Simulation summary

Task: estimate the r²SCAN+rVV10 result for perovskite SrTiO3 with 1 Zr for Ti in 4 formula units ((001) film clamped to the lattice of SrRuO3, space group P4) (remark: not checked against measurements; functionals give different space groups; for one orientation of the dopants).
Answer: effective coordination number of Zr 6, maximum Zr displacement from the ideal position 0.03 Å, ⟨Ti–X⟩ bond length 1.946 Å, d_min of Ti bonds 1.849 Å, effective coordination number of Ti 5.7 and maximum Ti displacement from the ideal position 0.14 Å

Task: estimate the BEEF-vdW on rev-vdW-DF2 geometries result for an ordered monolayer of the thiol C4H10S (R-SH → RS* + H*, R = butyl, H* on a surface anion) on bare rutile TiO2(110) (remark: not checked against measurements; sensitive to the slab's thickness; a small difference, which magnifies errors; at one density or more, not every molecule is bonded to the surface; at one density or more, protons moved, so the layer isn't quite the equation's product).
Answer: reaction energy ΔE_r per molecule inserted into the monolayer (from 3.49 to 5.23 molecules/nm², negative if downhill) -0.2 eV

Q: What does r²SCAN ΔSCF on r²SCAN+rVV10 geometries give for an F atom (bonded to Si of the surface) of reacted SiF2 (split into FSi (on Ni and Si) and F (on Si)) on bare NiSi (010) substrate (Pnma axes, b < a, c) (coverage 0.89 per nm²) (remark: its lab check passed, but had no case like this; the thin slab distorts; the surface is metastable, as it has a lower form; other products may be lower)?
A: The F 1s XPS peak position on a Fermi-referenced binding-energy scale calibrated with one measured line is 685.06 eV.

Task: estimate the RPBE//rev-vdW-DF2 result for an adlayer of atomic Al on Al/Ir-terminated IrAl(110) (1.02 nm² cell) (remark: not checked against measurements; lies above a mixture of thinner and denser layers in rev-vdW-DF2).
Answer: adlayer formation energy per adsorbate at 5.9/nm², with bulk Al as the reference state -0.44 eV and adlayer formation energy per adsorbate at 7.8/nm², with bulk Al as the reference state -0.40 eV

Task: estimate the r²SCAN+rVV10 result for MeOH adsorbed on bare monoclinic WO3(001) (coverage 0.92 per nm², intact).
Answer: energy cost of deforming the surface to its adsorbed geometry 0.26 eV, energy cost of distorting the adsorbate from its free geometry to its adsorbed geometry 0.04 eV, interaction energy (E_int) of the distorted fragments, adsorbate and surface -1.67 eV, change in nonlocal dispersion energy on adsorption -0.26 eV, change in zero-point vibrational energy on adsorption 0.08 eV and highest adsorbate harmonic frequency 3492 cm⁻¹

Task: estimate the LAK ΔSCF on r²SCAN geometries result for an In atom (with a share of the trapped electrons; neighbours O at 2.18, 2.19, 2.22, 2.25 and 2.48 Å; nearest metal In at 2.94 Å; 2.75 Å from the defect) at interstitial H (charge -1; as a hydroxyl; nearest metals Zn at 2.3 Å, Ga at 2.4 Å, Zn at 2.6 Å, Ga at 2.7 Å and Zn at 2.7 Å) in amorphous InGaZnO4 (remark: not checked against measurements; a learned potential made the glass; the structure isn't a minimum in HSE06; it may ionize in a larger cell; metals trap two of the electrons, and in HSE06 such forms are almost never as stable as charge +1; includes a lasting rearrangement of the glass; without the cell's charged background, about 0.2 eV higher per unit of positive charge).
Answer: ΔE_B(In 3d) with respect to the pristine-film In average -0.62 eV

Q: What does ωB97M-V//r²SCAN+rVV10 with a CCSD(T) cluster correction give for the etch step (*Si)SiF3 → *SiF + SiF2(g) (SiF2 leaving; once the site has reacted with 2 HF) on Si(100)-(2×1), with one H on each dimer atom (1.18 nm² cell) (remark: not checked against measurements)?
A: The reaction energy to the adsorbed products, before desorption is 1.76 eV.

Q: What does RPBE//rev-vdW-DF2 give for the reaction Cl2* → 2 Cl* on Si-terminated C49-TiSi2(021) (axes a < c < b) (remark: no saddle, as the path falls straight to the products; a reactant or product has no intact minimum)?
A: The apparent barrier along the proposed path, referenced to the gas-phase reactant is -0.18 eV.

Q: What does ωB97X-D3(BJ) give for gaseous Nb(NtBu)Br2⁺ (singlet, cation of: dibromo(tert-butylimido)niobium)?
A: The E_ZPE is 3.528 eV.

Q: What does PBEsol on rescaled r²SCAN geometries give for the Ti-C pair (Ti on Al's site and C off-centre on a vacant Ni site) in NiAl (Pm-3m) (CsCl type structure, 108-site supercell) (remark: not checked against measurements; the lone C has another site of nearly the same energy; may include binding to the vacancy beside C; only an order of magnitude, with no vibrational entropy)?
A: The log10 of the equilibrium association constant K = [XY]/([X][Y]) in dilute solution at 100 °C (pair and free-solute concentrations per host atom) is 12.4 and the log10 of the equilibrium association constant K = [XY]/([X][Y]) in dilute solution at 400 °C (pair and free-solute concentrations per host atom) is 7.3.

Q: What does HSE06 on r²SCAN+rVV10 geometries give for Lu-doped wurtzite GaN with Lu on 33.3% of cation sites (stress-free, one quasi-random Ga32Lu16N48 cell, lowest unconstrained path found for polarization reversal in 48 formula units) (remark: not checked against measurements)?
A: The switching barrier E_b is 62.9 meV per formula unit.

Task: estimate the DFT-r2SCAN result for a pair made of an O-site vacancy and a B substitutional on Si in quartz (SiO₂) (P3₂21) (charge +1, C1 symmetry, local vibrational mode: the 4th highest of 4, in a phonon gap) (remark: may lie within the host's longitudinal optical band).
Answer: normalised kinetic energy distribution (KED) weight of the Si atom contributing more to the mode out of 2 nearby 0.29, modal KE fraction (O neighbour, 1.37 Å from defect B) 0.26, fractional contribution of the defect's boron atom to the kinetic energy of the mode 0.14, fraction of the mode's kinetic energy on a nearby Si atom (smaller contribution of 2 such atoms) 0.12 and modal KE fraction (O neighbour, 1.36 Å from defect B) 0.10

Task: estimate the rev-vdW-DF2 result for SiH2OH adsorbed on Mo(321) (remark: this method missed its lab check).
Answer: E_form (ref. H₂O(g), SiH₄(g), H₂(g)) -3.28 eV

Q: What does transition-state theory on RPBE//r²SCAN+rVV10 give for the reaction O-Sn(NMe2)3* + H2O → O-Sn(NMe2)2(OH)* + HNMe2 (co-reactant's ligand exchange; following O-H* + Sn(NMe2)4 → O-Sn(NMe2)3* + HNMe2; the grafted Sn is bonded to one O and one OH of the surface) on hydroxylated rutile SnO₂(110) with 4.7 terminal OH and 4.7 bridging OH per nm² (1.29 nm² cell) (remark: r2SCAN+rVV10 missed its lab check on barriers; a barrierless path may exist; a lower path may exist; sensitive to the slab's thickness)?
A: The decadic logarithm of the rate per available site in 1/s, from the gas phase over the barrier, at 1 Torr and 100 °C is -7.8, the decadic logarithm of the rate per available site in 1/s, from the gas phase over the barrier, at 1 Torr and 200 °C is -5.7, the decadic logarithm of the rate per available site in 1/s, from the gas phase over the barrier, at 1 Torr and 300 °C is -4.4, the decadic logarithm of the rate per available site in 1/s, from the gas phase over the barrier, at 1 Torr and 400 °C is -3.4, the log10(k/s⁻¹) from the adsorbed state at 100 °C is 1.2 and the log10(k/s⁻¹) from the adsorbed state at 200 °C is 3.7.

Task: estimate the RPBE + transition-state theory with a kT/h prefactor result for a Si dangling bond (backed by three O) near the interface of SiO2 on Si0.75Ge0.25(001) strained to Si (3.6 Å into the amorphous SiO2 from interface 2, total charge 0, reaction: Si• + HF → Si-F + H) (remark: one path at one site in one model; the released atom ends up bonded, not free; not checked against measurements).
Answer: log10 of the zero-point-energy-corrected forward reaction frequency in Hz (s⁻¹) at 125 °C 3.6 and log10 of the zero-point-energy-corrected forward reaction frequency in Hz (s⁻¹) at 400 °C 7.6

Q: What does DFT-r2SCAN give for a Zn atom (neighbours O at 1.89, 1.94, 1.97 and 2.32 Å; nearest metal Zn at 3.21 Å; 1.89 Å from the defect) at an O vacancy (charge +2; the missing O was bonded to 1 In, 1 Ga and 2 Zn; nearest metals Zn at 1.9 Å, In at 2.4 Å, Zn at 2.8 Å, Ga at 2.8 Å and Ga at 3.6 Å) in amorphous multicomponent oxide with In, Ga and Zn cations in a mole ratio of 2:1:1 (remark: not checked against measurements; a learned potential made the glass; includes a lasting rearrangement of the glass; without the cell's charged background, about 0.2 eV higher per unit of positive charge; with the core hole its sign may differ)?
A: The initial-state ΔBE(Zn 1s) vs. the Zn mean in the defect-free film is 0.35 eV and the initial-state ΔBE(Zn 1s) vs. the same atom without the defect is 0.49 eV.

Task: estimate the ωB97M-V result for the gas-phase reaction V(OtBu)4 → V(OH)(OtBu)3 + Me2C=CH2 (remark: not checked against measurements).
Answer: single-step barrier height in enthalpy at 298 K 224.6 kJ/mol, Gibbs free energy of activation at 298 K and 1 bar (one step) 218 kJ/mol, Gibbs free energy of activation at 500 K and 1 bar (one step) 214 kJ/mol, Gibbs free energy of activation at 700 K and 1 bar (one step) 210 kJ/mol and entropy of activation at 298 K and 1 bar (one step) 21 J/(mol K)

Q: What does DFT-r2SCAN give for an O atom (bonded to 2 In and 1 Zn at 1.93 to 2.18 Å) in amorphous multicomponent oxide with In, Ga and Zn cations in a mole ratio of 2:2:1 (defect-free, quenched sample 7) (remark: such values missed their lab check; a learned potential made the glass)?
A: The NQCC C_Q for ¹⁷O is 4.27 MHz and the quadrupolar asymmetry parameter η_Q is 0.33.

Q: What does r²SCAN-D4//PBE0-D3(BJ) give for the gas-phase reaction Al(N(CH3)2)2(dmap) → Al(CH3N(CH2)CH2CH(CH3)O)(N(CH3)2) + HN(CH3)2 (dmap: 1-dimethylamino-2-propoxide) (remark: not checked against measurements)?
A: The molar reaction enthalpy at 298 K is 190.7 kJ/mol.

Task: estimate the r²SCAN on r²SCAN+rVV10 geometries result for reacted BCl3 (split into BCl2 (on Al and O) and Cl (on Al)) on Al₂O₃(0001) (α phase, clean surface) (coverage 0.73 per nm²) (remark: other products may be lower).
Answer: vacuum-level shift upon adsorption (vs. the adsorbate-free surface) 0.75 eV

Task: estimate the detailed balance with unit sticking on rev-vdW-DF2 result for IrI₃(ads) on Ir(111) (remark: this method missed its lab check on binding energies).
Answer: log10 of the thermal desorption rate constant k_des in s⁻¹ at 200 °C -46.0, log10 of the thermal desorption rate constant k_des in s⁻¹ at 300 °C -34.7 and log10 of the thermal desorption rate constant k_des in s⁻¹ at 400 °C -26.8

Q: What does DFT (LDA) give for Mg-doped wurtzite ZnO with Mg on 33.3% of cation sites (stress-free, one quasi-random Zn32Mg16O48 cell) (remark: not checked against measurements)?
A: The kt2 (electromechanical coupling) is 11.9 %.

Q: What does r²SCAN molecular dynamics give for one impact of a neutral 6.8 eV Xe atom on clean Pt(111) surface (incident at 45° from the normal, on a line that passes 0.44 Å from Pt at the top and 1.89 Å from Pt at the top, slab at 0 K, depths below the host's highest atom, negative above it) (remark: one trajectory, not a mean)?
A: The slab kinetic energy at 130.1 fs is 0.97 eV, the slab kinetic energy at 136.1 fs is 1.33 eV, the slab kinetic energy at 194.8 fs is 1.21 eV, the slab kinetic energy at 222.9 fs is 1.13 eV, the slab kinetic energy at 251 fs is 0.86 eV and the slab kinetic energy at 307.3 fs is 1.27 eV.

Q: What does PBE0-D3(BJ)//ωB97X-D3(BJ) give for the gas-phase dissociative electron attachment e⁻ + MoO(acac) → MoO⁻ + acac (acac: acetylacetonato) (remark: not checked against measurements; a ground state's spin is unsure)?
A: The thermodynamic threshold energy at 0 K is 4.07 eV.

Task: estimate the DFT-r2SCAN result for Si on Hf's site next to interstitial H in monoclinic HfO2 (P21/c) (charge +1, C1 symmetry, local vibrational mode: the 3rd highest of 6, mainly a stretch of O-Si).
Answer: modal KE fraction (O neighbour, 1.62 Å from defect Si) 0.49, fractional contribution of the defect's silicon atom to the kinetic energy of the mode 0.34 and modal KE fraction (O neighbour, 1.64 Å from defect Si) 0.09

Q: What does DFT-r2SCAN give for Cu on Ge's site in diamond-cubic Ge (Fd-3m) (in its lowest form at each charge) (remark: the spin is unsure)?
A: The one third of the trace of the isotropic elastic dipole tensor, Tr(P)/3, in the 0 charge state (positive if the defect expands the lattice) is -1.7 eV.

Q: What does scalar-relativistic r²SCAN give for an isolated neutral Ge–Hf atom pair (lowest electronic state found, head-on collision, by centre-of-mass energy) (remark: not checked against measurements; lacks spin-orbit coupling, which matters here)?
A: The r_min(E = 1 eV) is 1.869 Å, the r_min(E = 3 eV) is 1.786 Å, the r_min(E = 10 eV) is 1.612 Å, the r_min(E = 30 eV) is 1.387 Å and the r_min(E = 100 eV) is 1.121 Å.

Task: estimate the RPBE//rev-vdW-DF2 result for SiH₂I₂* → SiHI₂* + H* on O-precovered, Si-terminated tetragonal MoSi₂(112) (12.1 O/nm²) (1.24 nm² cell) (remark: the surface itself rearranges; the layer has a lower arrangement that the search missed; may include a further rebuilding of the surface).
Answer: E_a,rev (from separately adsorbed products) 1.54 eV

Q: What does PBE0-D3(BJ)//ωB97X-D3(BJ) give for the gas-phase dissociative ionization e⁻ + Al(CH2tBu)Cl2 → Al(CH2tBu)Cl + Cl⁺ + 2 e⁻ (remark: not checked against measurements)?
A: The thermodynamic threshold energy at 0 K is 17.92 eV.

Task: estimate the PBE0-D3(BJ)//ωB97X-D3(BJ) result for the gas-phase dissociative electron attachment e⁻ + ZnMe(nPr) → Zn(nPr) + CH3⁻ (remark: not checked against measurements).
Answer: thermodynamic threshold energy at 0 K 3.04 eV

Q: What does DFT-HSE06 give for interstitial Sn in beta-Ga2O3 (C2/m) (in the lowest form on its migration path) (remark: a rival form or path lies close; not checked against measurements)?
A: The relaxation volume for q = +2, E_F at the VBM is 25.3 Å^3 and the defect relaxation volume in charge state +2 at E_F = E_CBM is 40.1 Å^3.

Task: estimate the rev-vdW-DF2 with HSE06 band edges result for a Zn substitutional on Si in zircon-type HfSiO₄ (with the pure elements as reservoirs) (remark: not checked against measurements).
Answer: defect formation energy at mid-gap 5.84 eV and favored charge state for the Fermi level at the gap center -2 e